Within DD-PBE0 on HSE06 geometries, C(O)–Mg(Hf) in monoclinic hafnium(IV) oxide (P2_1/c, no. 14) (charge +1, spin 1/2, on the O site with 3 Hf at a mean 2.08 Å, about C1 symmetry, nucleus: O with 1 C at 1.43 Å, 2 Hf at 2.19 to 2.21 Å and 1 Mg at 2.46 Å, 1.43 Å from the atom with the most spin) is found to have an isotropic hyperfine interaction with the oxygen-17 nucleus of -11.8 MHz, a ¹⁷O anisotropic hfi parameter (A∥ − a)/2 of -17.2 MHz, a ¹⁷O quadrupole coupling constant of -7.27 MHz and a site spin magnetisation (Voronoi-cell integration) of 0.098 electrons. Within DD-PBE0 on HSE06 geometries, an Os(Ti) center in rutile (titanium(IV) oxide) (charge +3, spin 1/2, about D2h symmetry, nucleus: O with 1 Os at 1.88 Å and 2 Ti at 2.07 to 2.09 Å, 1.88 Å from the atom with the most spin, mean of 4 alike) is found to have an isotropic hyperfine interaction with the oxygen-17 nucleus of -2.07 MHz, a ¹⁷O anisotropic hfi parameter (A∥ − a)/2 of -14.2 MHz, a ¹⁷O quadrupole coupling constant of -2.21 MHz and a site spin magnetisation (Voronoi-cell integration) of 0.079 electrons. Within hybrid DFT (HSE06), Ti(Mg)–H(i) in rock-salt magnesium monoxide (charge 0, spin 1/2, about Cs symmetry, nucleus: O with 5 Mg at 2.11 to 2.12 Å and 1 Ti at 2.18 Å, 2.18 Å from the atom with the most spin) is found to have an isotropic hyperfine interaction with the oxygen-17 nucleus of 1.60 MHz, a ¹⁷O anisotropic hfi parameter (A∥ − a)/2 of -2.41 MHz, a ¹⁷O quadrupole coupling constant of -0.67 MHz, a nuclear quadrupole coupling asymmetry η of 0.53, a site spin magnetisation (Voronoi-cell integration) of 0.019 electrons and a l = 1 component of the spin population in the atom's PAW sphere of 0.004 electrons. Mg(Al)–Cu(i) in α-aluminum(III) oxide (charge -1, spin 1/2, about C3 symmetry, nucleus: O with 4 Al at 1.92 to 2.05 Å and 1 Cu at 2.18 Å, 3.9 Å from the atom with the most spin, mean of 3 alike) was studied in r2SCAN on HSE06 geometries (remark: this charge is never the stable one; in a test radical the isotropic part was over 25% off the all-electron value), where its isotropic hyperfine interaction with the oxygen-17 nucleus equals -9.89 MHz and its ¹⁷O anisotropic hfi parameter (A∥ − a)/2 equals -0.91 MHz. Within r2SCAN on HSE06 geometries, vanadium on the In site in c-diindium trioxide (charge 0, spin 1, on the In site with 6 O at a mean 2.19 Å, about C2 symmetry, nucleus: O with 1 V at 2.07 Å and 3 In at 2.17 to 2.25 Å, 2.07 Å from the atom with the most spin, mean of 2 alike) (remark: in a test radical the isotropic part was over 25% off the all-electron value) is found to have an isotropic hyperfine interaction with the oxygen-17 nucleus of 0.36 MHz and a ¹⁷O anisotropic hfi parameter (A∥ − a)/2 of 1.16 MHz. P(Si)–H(i) in zircon-type hafnium(IV) silicate (charge -1, spin 1/2, about C1 symmetry, nucleus: O with 1 P at 1.73 Å and 2 Hf at 2.09 to 2.12 Å, 1.73 Å from the atom with the most spin) was studied in PBEsol on HSE06 geometries (remark: this charge is never the stable one), where its isotropic hyperfine interaction with the oxygen-17 nucleus equals -65.9 MHz, its ¹⁷O anisotropic hfi parameter (A∥ − a)/2 equals -11.7 MHz and its site spin magnetisation (Voronoi-cell integration) equals 0.085 electrons. Within r2SCAN on HSE06 geometries, Li on Ga's site next to a vacancy of O in beta-Ga2O3 (C2/m) (charge -1, spin 1/2, on the O site with 3 Ga at a mean 1.91 Å and the Ga site with 6 O at a mean 2.00 Å, about C1 symmetry, nucleus: O with 3 Ga at 1.84 to 1.95 Å, 3.53 Å from the atom with the most spin) (remark: this charge is never the stable one; in a test radical the isotropic part was over 25% off the all-electron value) is found to have an isotropic hyperfine interaction with the oxygen-17 nucleus of -13.2 MHz and a ¹⁷O anisotropic hfi parameter (A∥ − a)/2 of -2.54 MHz. A Tc(Ti) center in tetragonal strontium titanium trioxide (I4/mcm, no. 140) (charge +1, spin 1, about C1 symmetry, nucleus: O with 1 Tc at 1.89 Å, 1 Ti at 2.09 Å and 2 Sr at 2.70 to 2.72 Å, 1.89 Å from the atom with the most spin, mean of 2 alike) was studied in PBEsol on HSE06 geometries (remark: some of the distortion may be the host's own), where its isotropic hyperfine interaction with the oxygen-17 nucleus equals 0.07 MHz, its ¹⁷O anisotropic hfi parameter (A∥ − a)/2 equals -7.12 MHz, its ¹⁷O quadrupole coupling constant equals 1.97 MHz and its site spin magnetisation (Voronoi-cell integration) equals 0.082 electrons. Within DD-PBE0 on HSE06 geometries, Ag on Zn's site next to a vacancy of Zn in wurtzite ZnO (P63mc) (charge +1, spin 1, about C1 symmetry, nucleus: O with 3 Zn at 2.02 to 2.03 Å, 3.65 Å from the atom with the most spin) (remark: the ground state is unsure) is found to have an isotropic hyperfine interaction with the oxygen-17 nucleus of -24.5 MHz, a ¹⁷O anisotropic hfi parameter (A∥ − a)/2 of -60.9 MHz, a ¹⁷O quadrupole coupling constant of -12.8 MHz and a site spin magnetisation (Voronoi-cell integration) of 0.829 electrons. Al on Zr's site next to C on O's site in monoclinic ZrO2 (P21/c) (charge 0, spin 1/2, on the O site with 3 Zr at a mean 2.09 Å, about C1 symmetry, nucleus: O with 1 C at 1.45 Å and 3 Zr at 2.15 to 2.29 Å, 1.45 Å from the atom with the most spin) was studied in hybrid DFT (HSE06) (remark: this charge is never the stable one), where its isotropic hyperfine interaction with the oxygen-17 nucleus equals -8.72 MHz, its ¹⁷O anisotropic hfi parameter (A∥ − a)/2 equals -13.4 MHz, its ¹⁷O quadrupole coupling constant equals -6.27 MHz, its nuclear quadrupole coupling asymmetry η equals 0.48, its site spin magnetisation (Voronoi-cell integration) equals 0.084 electrons and its net s-electron spin within the atom's projector augmented-wave sphere equals 0.001 electrons. Ge(La)–Si(La) in A-type lanthanum sesquioxide (charge +1, spin 1/2, about C1 symmetry, nucleus: O with 5 La at 2.42 to 2.81 Å, 3.3 Å from the atom with the most spin, mean of 2 alike) was studied in hybrid DFT (HSE06) (remark: this charge is never the stable one), where its isotropic hyperfine interaction with the oxygen-17 nucleus equals -10.8 MHz, its ¹⁷O anisotropic hfi parameter (A∥ − a)/2 equals -3.97 MHz, its ¹⁷O quadrupole coupling constant equals 1.23 MHz, its nuclear quadrupole coupling asymmetry η equals 0.14, its site spin magnetisation (Voronoi-cell integration) equals 0.032 electrons and its net s-electron spin within the atom's projector augmented-wave sphere equals 0.001 electrons. Sc on Y's site in cubic Y2O3 (Ia-3) (charge +1, spin 1/2, on the Y site with 6 O at a mean 2.28 Å, about C1 symmetry, nucleus: O with 4 Y at 2.23 to 2.34 Å, 3.06 Å from the atom with the most spin) was studied in hybrid DFT (HSE06), where its isotropic hyperfine interaction with the oxygen-17 nucleus equals -2.02 MHz, its ¹⁷O anisotropic hfi parameter (A∥ − a)/2 equals -3.58 MHz, its ¹⁷O quadrupole coupling constant equals 0.76 MHz, its nuclear quadrupole coupling asymmetry η equals 0.32, its site spin magnetisation (Voronoi-cell integration) equals 0.019 electrons and its l = 1 component of the spin population in the atom's PAW sphere equals 0.018 electrons. S on O's site next to Zr on Si's site in α-quartz SiO2 (P3221) (charge +3, spin 1/2, about C1 symmetry, nucleus: O with 2 Si at 1.62 to 1.63 Å, 2.77 Å from the atom with the most spin) was studied in DD-PBE0 on HSE06 geometries, where its isotropic hyperfine interaction with the oxygen-17 nucleus equals -20.3 MHz, its ¹⁷O anisotropic hfi parameter (A∥ − a)/2 equals -5.38 MHz, its ¹⁷O quadrupole coupling constant equals -5.42 MHz and its site spin magnetisation (Voronoi-cell integration) equals 0.035 electrons. A Cu(Sn) center in rutile tin(IV) oxide (charge 0, spin 3/2, about C2v symmetry, nucleus: O with 1 Cu at 2.08 Å and 2 Sn at 2.22 Å, 2.08 Å from the atom with the most spin) was studied in hybrid DFT (HSE06) (remark: the ground state is unsure), where its isotropic hyperfine interaction with the oxygen-17 nucleus equals -31.6 MHz, its ¹⁷O anisotropic hfi parameter (A∥ − a)/2 equals -42.0 MHz, its ¹⁷O quadrupole coupling constant equals -12.8 MHz, its nuclear quadrupole coupling asymmetry η equals 0.13, its site spin magnetisation (Voronoi-cell integration) equals 0.964 electrons and its net s-electron spin within the atom's projector augmented-wave sphere equals 0.018 electrons. Al on Ge's site next to Si on Ge's site in α-quartz GeO2 (P3121) (charge +1, spin 1, about C1 symmetry, nucleus: O with 1 Al at 1.68 Å and 1 Ge at 1.73 Å, 2.95 Å from the atom with the most spin) was studied in DD-PBE0 on HSE06 geometries, where its isotropic hyperfine interaction with the oxygen-17 nucleus equals -6.20 MHz, its ¹⁷O anisotropic hfi parameter (A∥ − a)/2 equals -3.96 MHz, its ¹⁷O quadrupole coupling constant equals -5.52 MHz and its site spin magnetisation (Voronoi-cell integration) equals 0.067 electrons. Within PBEsol on HSE06 geometries, Sc(Hf)–H(i) in ordered Hf0.5Zr0.5O2 (Pc, no. 7) (polar orthorhombic phase, Hf and Zr in alternate (001) planes, charge +1, spin 1/2, about C1 symmetry, nucleus: O with 2 Zr at 2.04 to 2.14 Å and 1 Hf at 2.15 Å, 2.77 Å from the atom with the most spin) is found to have an isotropic hyperfine interaction with the oxygen-17 nucleus of -3.28 MHz, a ¹⁷O anisotropic hfi parameter (A∥ − a)/2 of -4.52 MHz, a ¹⁷O quadrupole coupling constant of 1.85 MHz and a site spin magnetisation (Voronoi-cell integration) of 0.027 electrons. Y(Zr)–Y(Zr) in zircon (ZrSiO4) (charge -1, spin 1/2, about Cs symmetry, nucleus: O with 1 Si at 1.62 Å, 1 Zr at 2.11 Å and 1 Y at 2.39 Å, 2.85 Å from the atom with the most spin, mean of 2 alike) was studied in PBEsol on HSE06 geometries, where its isotropic hyperfine interaction with the oxygen-17 nucleus equals -2.12 MHz, its ¹⁷O anisotropic hfi parameter (A∥ − a)/2 equals -6.97 MHz, its ¹⁷O quadrupole coupling constant equals -2.82 MHz and its site spin magnetisation (Voronoi-cell integration) equals 0.044 electrons. O(P)–H(i) in zinc-blende gallium monophosphide (charge +1, spin 1/2, about Cs symmetry, nucleus: O with 1 H at 0.99 Å and 2 Ga at 2.03 to 2.04 Å, part of the defect, 3.17 Å from the atom with the most spin) was studied in DD-PBE0 on HSE06 geometries (remark: this charge is never the stable one), where its isotropic hyperfine interaction with the oxygen-17 nucleus equals -122 MHz, its ¹⁷O anisotropic hfi parameter (A∥ − a)/2 equals -10.5 MHz, its ¹⁷O quadrupole coupling constant equals 5.74 MHz and its site spin magnetisation (Voronoi-cell integration) equals 0.069 electrons.